Simulation summary

tetragonal (P42/nmc) ZrO2 with Ce on 6.25% of the cation sites, clamped to the polar phase's (111) plane at +1% biaxial strain, in its own lowest orientation, one quasi-random Zr30Ce2O64 cell; r²SCAN+rVV10 (remark: this method missed its lab check); energy above the polar Pca2_1 film 15.9 meV per formula unit
antipolar orthorhombic (Pbca) Hf₀.₅Zr₀.₅O₂ doped with 3.12 cat.% Sr, charge-compensated by oxygen vacancies on 1.56% of the O sites, clamped to the polar phase's (111) plane at -2% biaxial strain, in its own lowest orientation, one quasi-random Zr16Hf15SrO63 cell; PBEsol (remark: not checked against measurements); energy above the polar Pca2_1 film -21.3 meV per formula unit
antipolar orthorhombic (Pbca) ZrO₂ doped with 12.5 cat.% Sc, charge-compensated by oxygen vacancies on 3.12% of the O sites, clamped to the polar phase's (111) plane at 0% biaxial strain, in its own lowest orientation, one quasi-random Zr28Sc4O62 cell; HSE06 on r²SCAN+rVV10 geometries (remark: not checked against measurements; the polar phase is strongly distorted); energy above the polar Pca2_1 film 1.2 meV per formula unit
barium-doped HfO₂, monoclinic P21/c polymorph, 6.25% cation-site substitution, 3.12% of O sites vacant as compensation, clamped to the polar phase's (001) plane at -2% biaxial strain, in its own lowest orientation, one quasi-random Hf30Ba2O62 cell; HSE06 on r²SCAN+rVV10 geometries (remark: not checked against measurements; the monoclinic phase is strongly distorted); energy above the polar Pca2_1 film -11.8 meV per formula unit
antipolar orthorhombic (Pbca) HfO₂ doped with 6.25 cat.% Y, charge-compensated by oxygen vacancies on 1.56% of the O sites, clamped to the polar phase's (001) plane at +3% biaxial strain, in its own lowest orientation, one quasi-random Hf30Y2O63 cell; r²SCAN+rVV10 (remark: not checked against measurements); energy above the polar Pca2_1 film -28.8 meV per formula unit
tetragonal (P42/nmc) HfO2 with Sc on 6.25% of the cation sites and compensating vacancies on 1.56% of the O sites, clamped to the polar phase's (111) plane at -1% biaxial strain, in its own lowest orientation, one quasi-random Hf30Sc2O63 cell; HSE06 on r²SCAN+rVV10 geometries (remark: the same calculation in r2SCAN+rVV10 missed its lab check; the tetragonal cell is distorted, and is tetragonal only on average); energy above the polar Pca2_1 film 33.4 meV per formula unit
antipolar orthorhombic (Pbca) ZrO₂ doped with 3.12 cat.% Zn, charge-compensated by oxygen vacancies on 1.56% of the O sites, clamped to the polar phase's (111) plane at +2% biaxial strain, in its own lowest orientation, one quasi-random Zr31ZnO63 cell; LDA (remark: not checked against measurements); energy above the polar Pca2_1 film 3.9 meV per formula unit
lanthanum and tantalum co-doped HfO₂, monoclinic P21/c polymorph, 6.25% and 6.25% of cation sites respectively, clamped to the polar phase's (001) plane at +2% biaxial strain, in its own lowest orientation, one quasi-random Hf28La2Ta2O64 cell; r²SCAN+rVV10 (remark: not checked against measurements); energy above the polar Pca2_1 film -55.9 meV per formula unit
polar orthorhombic (Pca21) Hf0.5Zr0.5O2 with Sn on 6.25% of the cation sites, clamped to the polar phase's (001) plane at -2% biaxial strain, in its own lowest orientation, one quasi-random Hf15Zr15Sn2O64 cell; HSE06 on r²SCAN+rVV10 geometries (remark: not checked against measurements); energy above the polar Pca2_1 film -26.5 meV per formula unit
tetragonal Hf₀.₅Zr₀.₅O₂ (P42/nmc), clamped to the polar phase's (011) plane at -1% biaxial strain, in its own lowest orientation, one quasi-random Hf16Zr16O64 cell; r²SCAN+rVV10 (remark: this method missed its lab check); energy above the polar Pca2_1 film 50.2 meV per formula unit
charge-compensated La-doped tetragonal ZrO₂ (P42/nmc) with La on 6.25% of cation sites and vacancies on 1.56% of O sites, clamped to the polar phase's (111) plane at -3% biaxial strain, in its own lowest orientation, one quasi-random Zr30La2O63 cell; HSE06 on r²SCAN+rVV10 geometries (remark: the same calculation in r2SCAN+rVV10 missed its lab check; the tetragonal cell is distorted, and is tetragonal only on average); energy above the polar Pca2_1 film -65.2 meV per formula unit
charge-compensated Gd-doped tetragonal HfO₂ (P42/nmc) with Gd on 6.25% of cation sites and vacancies on 1.56% of O sites, clamped to the polar phase's (111) plane at -1% biaxial strain, in its own lowest orientation, one quasi-random Hf30Gd2O63 cell; PBEsol (remark: the same calculation in r2SCAN+rVV10 missed its lab check; the tetragonal cell is distorted, and is tetragonal only on average); energy above the polar Pca2_1 film 26.4 meV per formula unit
Mg-substituted polar orthorhombic Hf₀.₅Zr₀.₅O₂ with Mg on 3.12% of cation sites and 1.56% of the O sites vacant to compensate it, clamped to the polar phase's (001) plane at +1% biaxial strain, in its own lowest orientation, one quasi-random Zr16Hf15MgO63 cell; LDA (remark: not checked against measurements); energy above the polar Pca2_1 film -5.3 meV per formula unit
monoclinic (P21/c) ZrO2 with Ba on 6.25% of the cation sites and compensating vacancies on 3.12% of the O sites, clamped to the polar phase's (111) plane at 0% biaxial strain, in its own lowest orientation, one quasi-random Zr30Ba2O62 cell; r2SCAN (remark: not checked against measurements; the monoclinic phase is strongly distorted); energy above the polar Pca2_1 film 47.2 meV per formula unit